The band of the O-H stretch of OH bonded to two Al (the higher in wavenumber of 2 such; 2 modes per cell) at the reacting site before the step O-H* + HfCl4 → O-HfCl3* + HCl on hydroxylated α-Al2O3(0001), with 15.3 bridging OH per nm² (1.4 nm² cell) was studied in r2SCAN+rVV10 (remark: not checked against measurements), where its infrared band strength per cell for out-of-plane polarisation equals 25 km/mol.

Within DFT (r2SCAN), a Ga atom (bonded to 4 O; 3.02 Å from the defect) at interstitial H (charge -1; as H on metal; nearest metals Ga at 1.7 Å, Zn at 1.7 Å, Ga at 2.5 Å, Zn at 2.7 Å and Ga at 3.0 Å) in amorphous mixed oxide of indium, gallium and zinc in the atomic proportions 1:2:1 (remark: not checked against measurements; a learned potential made the glass; usually not the lowest form at this charge; includes a lasting rearrangement of the glass; without the cell's charged background, about 0.2 eV higher per unit of positive charge; with the core hole its sign may differ) is found to have a ΔE_B(Ga 1s, initial state) with respect to the pristine-film Ga average of 0.09 eV and a ΔE_B(Ga 1s, initial state) with respect to the same site in the defect-free cell of 0.27 eV.

Within hybrid DFT (HSE06), Pca2_1 HfO2:La with 6.25% La on the cation sublattice and 1.56% compensating plus 1.56% uncompensated V_O on the O sublattice (stress-free, one quasi-random Hf30La2O62 cell, single domain, axis 1 the long one and 3 along the polarization as counted from fluorite) (remark: not checked against measurements) is found to have a piezo coefficient d33 of -2.1 pm/V, a piezo coefficient d31 of -4.5 pm/V, a piezo coefficient d32 of -1.9 pm/V, a piezo coefficient d15 of -4.9 pm/V, a piezo coefficient d24 of 4.9 pm/V and a d33,f with in-plane substrate clamping, along c of -3.89 pm/V.

One HF molecule in glassy SiO2 of low density (at one cell's lowest site, centred 2.54 Å from the nearest atom of the undisturbed glass, closest contact H to O 1.64 Å) was studied in PBE0-D3(BJ) on r2SCAN+rVV10 geometries (remark: not checked against measurements; the glass is a bond-switching model), where its incorporation energy relative to the isolated gas species (negative if bound) equals -0.41 eV.

Within r2SCAN ΔSCF on r2SCAN+rVV10 geometries, a surface Ru atom (bonded to 9 Ru, and to C of the adsorbate; level with the adsorbate-free surface's top heavy atom; one of 6 alike) beside reacted AlMe3 (split into CH3Al (on Ru) and 2 × CH3 (on Ru)) on bare Ru(0001) (coverage 0.99 per nm²) (remark: its lab check passed, but had no case like this; other products may be lower) is found to have a BE(Ru 3d5/2) relative to the Fermi edge with single-line experimental calibration of 279.73 eV, a Ru 3d5/2 chemical shift referenced to the substrate's own Ru 3d5/2 line of -0.26 eV, a Ru 3d5/2 CLS in the initial-state approximation, relative to the substrate peak of -0.20 eV and a Ru 3d5/2 core-level shift from the substrate line (final-state part only) of -0.06 eV.

Within PBEsol on HSE06 geometries, P substituting for Al in aluminium nitride (charge -1, spin 1/2, about Cs symmetry, nucleus: N with 1 P at 1.77 Å and 3 Al at 1.88 to 1.95 Å, 1.77 Å from the atom with the most spin, mean of 2 alike) (remark: this charge is never the stable one) is found to have a ¹⁴N isotropic hyperfine coupling constant of -0.30 MHz, an axial part b of the ¹⁴N hyperfine interaction (A∥ = a_iso + 2b) of 2.34 MHz, a quadrupolar coupling constant C_Q for nitrogen-14 of 1.75 MHz and a N↑ − N↓ in the atom's Voronoi cell of 0.051 electrons.

Within one-shot HSE06 on r2SCAN+rVV10 orbitals and geometries, a polar o-phase (Pca21) Hf0.5Zr0.5O2 (001) film with 2 layers of metal ions and vacuum on both sides (polar axis c, Hf and Zr in alternate planes, with 2 H2O taken up on each face and 1 × (H⁺ taken off on the positive face and H⁺ added on the negative face) per 26 Å² cell) (remark: not checked against measurements; sensitive to the arrangement of H; the k-mesh can miss a band edge) is found to have an ionisation energy of the positively polarised face of 6.83 eV, an ionization energy of the negative polar surface of 7.00 eV, an electron affinity of the positive polar surface of 0.84 eV, an electron affinity of the negative polar surface of 1.01 eV and a calculated VBM–CBM gap (counting any surface states) of 6.0 eV.

Fe substituting for Si in zinc blende Ge0.5Si0.5 was studied in hybrid DFT (HSE06) (remark: less sure for a partly filled d or f shell; a charge may not be stable; this method missed its lab check), where its double acceptor level (-/2-) above E_v equals 0.80 eV and its double acceptor level (-/2-) below E_c equals 0.30 eV.

gaseous RuMeF3⁻ (quartet, anion of: trifluoro(methyl)ruthenium) was studied in ωB97M-V//ωB97X-D3(BJ), where its electronic energy of the doublet relative to the quartet equals 0.45 eV.

F on O's site next to a vacancy of Si in Si2N2O (Cmc21) (charge -3, atom: Si with 1 F at 1.58 Å and 3 N at 1.72 to 1.73 Å, 1.6 Å from the defect) was studied in r2SCAN ΔSCF (remark: such values missed their lab check; the frozen core may make Si's shifts 10 to 20% too large), where its E_B(Si 2p) − E_B(Si 2p, perfect crystal) equals -1.20 eV, its initial-state term of ΔE_B(Si 2p) (defective minus perfect crystal) equals -1.30 eV and its ΔE_B(Si 2p) due to final-state effects (vs. the pristine host) equals 0.10 eV.

Within DFT (LDA), rutile-type TiO2 with 1 La and 1 P substituted on the Ti sublattice per 8-formula-unit cell (lowest arrangement found, stress-free, space group P1, the ideal rutile cell's axes a ≤ b, single domain at 0 K and fixed strain) (remark: the same calculation in r2SCAN+rVV10 missed its lab check; the rutile cell is partly reconstructed; undoped rutile TiO2 comes out much too soft) is found to have an effective k value along c over ±1 MV/cm of 26.0, a polarization change ΔP from 0 to 1 MV/cm along the stiffer of the ±c directions of 2.21 μC cm⁻², a stored energy density at 1 MV/cm along c (stiffer field polarity) of 1.11 J/cm³, a P(1 MV/cm) − P(0) along c in the softer sense of 2.22 μC cm⁻² and an electrostatic energy density stored under a field of 1 MV/cm applied in the softer sense of the c axis of 1.11 J/cm³.

Within HSE06 on r2SCAN geometries, an O atom (bonded to 2 In and 1 Zn; to 2 In and 2 Zn without the defect; 3.36 Å from the defect) at an O vacancy (charge 0; the missing O was bonded to 1 In and 3 Zn; nearest metals In at 1.5 Å, Zn at 1.5 Å, Zn at 2.4 Å, Zn at 2.9 Å and In at 3.5 Å) in amorphous In-Ga-Zn oxide (In:Ga:Zn = 5:1:6) (remark: such values missed their lab check; a learned potential made the glass; it may ionize in a larger cell) is found to have a ¹⁷O quadrupolar coupling constant C_Q of 2.92 MHz.

Within ωB97M-V/SMD//B3LYP-D4 with 12 explicit outer waters, aqueous C7H6N2 (singlet, protonated at ring N; ligand, in any protonation state: benzimidazole) is found to have an average total IAO charge on the outer-sphere water molecules of -0.07 e.

the gas-phase dissociative electron attachment e⁻ + HfF(NMe2)2 → Hf(NMe2)2 + F⁻ was studied in PBE0-D3(BJ)//ωB97X-D3(BJ) (remark: not checked against measurements), where its thermodynamic threshold energy at 0 K equals 3.52 eV.

Within B2GP-PLYP-D3(BJ)//ωB97X-D3(BJ), the H⁻ + SbF2⁺ ion-pair channel of gas-phase SbHF2 under electron impact (remark: not checked against measurements) is found to have a thermodynamic threshold energy at 0 K of 10.73 eV.

Within DFT (r2SCAN), wurtzite AlN co-doped with Ga (16.7% of cation sites) and Gd (16.7% of cation sites) (stress-free, one quasi-random Al32Ga8Gd8N48 cell, single domain) (remark: not checked against measurements) is found to have a second-order elastic constant C11 of 301 GPa, a second-order elastic constant C12 of 132 GPa, a second-order elastic constant C13 of 110 GPa, a second-order elastic constant C33 of 301 GPa and a second-order elastic constant C44 of 87 GPa.